Crystal & Space group & Case & Functional & Remark & Result & measured \\
\hline
Hg₂SiGeN₄ & #156 & (1+1) SL & MACE-MPA-0 (machine-learned potential) & - & shear modulus (Hill average) 50.40 GPa; Young's modulus (Hill average) 134.6 GPa; elastic constant C11 179.0 GPa; elastic constant C12 73.55 GPa; elastic constant C13 106.3 GPa; elastic constant C33 389.6 GPa & - \\
Cs4PdPtC4 & P-3m1 & 1 + 1 superlattice & LDA & doubtful & mean electron effective mass 0.42 m_e & - \\
gallium selenide & - & sheet, bilayer, 180° twist, Se above a hollow site & PBEsol+D3(BJ) & - & electron affinity 4.07 eV & - \\
BiSbSeTe₂ & - & sheet, double layer, interlayer rotation 180°, Te at the Sb top site & PBE+D3(BJ) & - & theoretical band gap 0.48 eV & - \\
tantalum disulfide & - & sheet, bilayer, parallel stacking, S over S & r2SCAN & - & density of states within about 0.2 eV of the Fermi level 0.729 states/eV per atom & - \\
In2AlGaN2As2 & Pmm2 & 2 + 2 superlattice & PBE+D3(BJ) & - & theoretical band gap 0.00 eV & - \\
MoWGe₂Si₂ & #99 & (1+1) SL & r2SCAN+rVV10 & - & theoretical band gap 0.00 eV & - \\
cadmium chloride & - & sheet & HSE03 & - & theoretical band gap 5.14 eV & - \\
GST124 & - & sheet, bilayer, 180° twist, Te above subsurface Te & r2SCAN & doubtful: the gap is so narrow that the bands may be crossed or inverted & theoretical band gap 0.05 eV & - \\
SiSSe & - & sheet, 2L, parallel, top-layer Se over bottom-layer S & PET-OMAD-S+D3(BJ) (machine-learned potential) & - & binding energy of the two layers 0.346 J/m² & - \\
Fe₂Co₂PdPtNi₂ & #160 & (2+2) SL & PBE & - & net magnetic moment 1.47 μB/atom & - \\
zinc-blende aluminum arsenide & - & - & PBEsol & - & formation energy -0.42 eV/atom & formation enthalpy = -116.3 kJ/mol (zincblende, 300 K) \\